compound, system, functional, density of states within about 0.2 eV of the Fermi level [states/eV per atom]
CaLi₂, "(101̄0)-oriented slab, ~11 Å thick, outermost Ca replaced by Ba", GGA-PBE, 0.742